## amorphous HfO2 with 6.7 OH per nm², reaction [C2H5S]* + Hf(NMe2)4 → NMe2* + [C2H5S]Hf(NMe2)3 (Hf(NMe2)4 = tetrakis(dimethylamido)hafnium) at a full inhibitor layer of ethanethiol (bound by EtSH + OH* → C2H5S* + H2O; 3.3 per nm²), 1.19 nm² cell, gas at 10 Pa
transition-state theory on rev-vdW-DF2//r²SCAN+rVV10 results
remark: not checked against measurements; from a constrained structure, not a true saddle; in the adsorbed product the ligand only bridges to the surface; one patch of a glass that a learned potential made; the products lie above the transition state; with estimated vibrations
log kb (base 10, backward reaction, s⁻¹) at 250 °C: 7.9

## α-cristobalite SiO2(101) with 4.9 single silanols per nm², reaction O-SiH(NMe2)2* + NH3 → O-SiH(NH2)(NMe2)* + HNMe2 (co-reactant's ligand exchange; following O-H* + SiH(NMe2)3 → O-SiH(NMe2)2* + HNMe2; the grafted Si is bonded to one O of the surface), 1.63 nm² cell
HSE06-D3(BJ)//r²SCAN+rVV10 results
remark: not checked against measurements
adsorption energy prior to reaction, negative for binding: -0.70 eV
ΔE_rxn from the separated reactants to the separated products: 0.23 eV
reaction energy ΔE, separated reactants → separated products, at the most favorable site found: -0.09 eV
reaction energy ΔE, separated reactants → adsorbed products (before desorption): -0.55 eV
desorption energy E_des (gaseous product): 0.77 eV

## amorphous Ga2O3, O atom (bonded to 3 Ga at 1.85 to 2.02 Å), defect-free, quenched sample 2
LAK on r²SCAN geometries results
remark: such values missed their lab check; a learned potential made the glass
¹⁷O QCC (C_Q): 4.98 MHz

## gas-phase ion-pair formation e⁻ + InH(OMe)2 → In(OMe)2⁺ + H⁻ + e⁻
CCSD(T)//ωB97X-D3(BJ) results
remark: not checked against measurements
thermodynamic energy threshold E_thr at 0 K: 9.59 eV

## CH2CCH adsorbed on the N/Ti-terminated TiN(100) surface
RPBE//rev-vdW-DF2 results
remark: the same calculation in rev-vdW-DF2 missed its lab check
formation energy w.r.t. CH4(g) + H2(g): 4.94 eV

## amorphous Ta2O5 film surface with an areal OH density of 4.7/nm², reaction [C4H12NSi]* + Ru(tmm)(CO)3 → [C4H12NSi]Ru(tmm)(CO)2* + CO (Ru(tmm)(CO)3 = tricarbonyl(trimethylenemethane)ruthenium) at a full inhibitor layer of bis(dimethylamino)dimethylsilane (bound by SiMe2(NMe2)2 + H* → SiC4H12N* + C2H7N; 3.1 per nm²), lateral cell area: 1.27 nm²
rev-vdW-DF2//r²SCAN+rVV10 results
remark: not checked against measurements; an unconfirmed saddle; one patch of a glass that a learned potential made; the slab has a lower form
apparent barrier (transition state vs. separated reactants): 1.48 eV
activation energy Ea referenced to the adsorbed state: 1.85 eV

## amorphous MoO3 with 4.1 OH/nm² (model of the native oxide on Mo), reaction H2 → H* + H*, 1.46 nm² periodic slab, gas held at 10 Pa
transition-state theory on rev-vdW-DF2//r²SCAN+rVV10 results
remark: r2SCAN+rVV10 missed its lab check on barriers; one patch of a glass that a learned potential made; the product can fall back, so it assumes a further step that takes 1 s; with estimated vibrations
log10 of the net turnover frequency in s⁻¹ at 150 °C, neglecting competing reactions: -24.6
log10 of the net turnover frequency in s⁻¹ at 250 °C, neglecting competing reactions: -22.1
log10 of the net turnover frequency in s⁻¹ at 350 °C, neglecting competing reactions: -20.4
log10 of the net turnover frequency in s⁻¹ at 450 °C, neglecting competing reactions: -19.2

## an O vacancy near the interface of amorphous SiO2 on amorphous InGaZnO4, 1.2 Å into the amorphous InGaZnO4 from interface 2, at a site bonded to 3 In
TASK results
remark: one site in one model; a metastable level in HSE06; the same calculation in HSE06 missed its lab check
defect level (+1/0) above EV of a-InGaZnO4: 1.01 eV

## MoO2Cl2 adsorbed on bare AlN(10-10), coverage 1.08 per nm², intact
ωB97M-V//r²SCAN+rVV10 results
remark: not checked against measurements; partly dissociated, with a bond stretched by over 18%; at best metastable, as a reacted form is lower in r2SCAN+rVV10
binding energy to the surface (negative if bound): -4.51 eV

## the gas-phase dissociation SeF3⁻ → SeF2 + F⁻
ωB97M-V//ωB97X-D3(BJ) results
remark: not checked against measurements
dissociation energy at 0 K: 2.51 eV

## gas-phase reaction ZrCl(NMe2)3 → Zr(NMe2)3 + Cl
a collision-limit estimate on ωB97M-V//PBE0-D3(BJ) results
remark: not checked against measurements
log10 k∞ (s⁻¹), upper bound, 200 °C: -41.7
log10 k∞ (s⁻¹), upper bound, 300 °C: -31.4
log10 k∞ (s⁻¹), upper bound, 400 °C: -24.2

## Si2ON2 (space group #36), Zr_Si center, under the most favourable growth conditions for the dopant, Δμ_Zr = -1.95 eV and Δμ_Si = -0.03 eV relative to the elemental phases
r²SCAN with HSE06 band edges results
remark: not converged with the cell's size; not checked against measurements
defect formation energy ΔHD,q (q = 0, EF = EV): 2.48 eV
defect formation energy ΔHD,q (q = -1, EF = EV): 8.08 eV
defect formation energy ΔHD,q (q = -2, EF = EV): 13.43 eV
E_form (EF at midgap): 2.48 eV

## Nb4N3 (space group #139), vacancy-mediated migration of W, at a Nb lattice site with a paired Nb vacancy, rich limits bounded by the pure elements or by spontaneously forming vacancies, no competing compounds included
r2SCAN meta-GGA results
remark: this method missed its lab check; diffusion in real samples may be far faster
Q with thermal equilibrium vacancies (Nb-rich limit): 5.28 eV
Q with thermal equilibrium vacancies (N-rich limit): 3.66 eV

## amorphous InGaZnO_x (In/Ga/Zn molar ratio 1/3/2), Ga atom (with a share of the trapped electrons; neighbours O at 1.82, 1.86 and 1.90 Å; nearest metal In at 2.60 Å; 3.54 Å from the defect) at an O vacancy holding one H (charge -1; as H on metal; the missing O was bonded to 1 In, 1 Ga and 1 Zn; nearest metals Zn at 1.8 Å, In at 2.3 Å, Ga at 2.8 Å, Zn at 3.2 Å and Ga at 3.5 Å)
HSE06 on r²SCAN geometries results
remark: such values missed their lab check; a learned potential made the glass; metals trap two of the electrons, and in HSE06 such forms are almost never as stable as charge +1; includes a lasting rearrangement of the glass; the sign means little, as η is near 1
C_Q(⁷¹Ga): 13.3 MHz
quadrupolar asymmetry parameter ηQ: 0.96

## aqueous species OsO4(OH)⁻, trig. bipyramidal, 2S + 1 = 1
ωB97M-V/SMD//B3LYP-D4 with no outer waters results
min. Wiberg BO for Os–O(oxo): 1.32
max WBI(Os–O_oxo): 1.33
osmium–hydroxo Wiberg bond order (WBO): 0.35

## dissociation of adsorbed TiCl into adsorbed Ti and Cl on Al-terminated Al3Ti(110)
RPBE//rev-vdW-DF2 results
remark: this method puts whole depositions too far uphill
surface reaction energy ΔE, each adsorbate in its own cell: 1.07 eV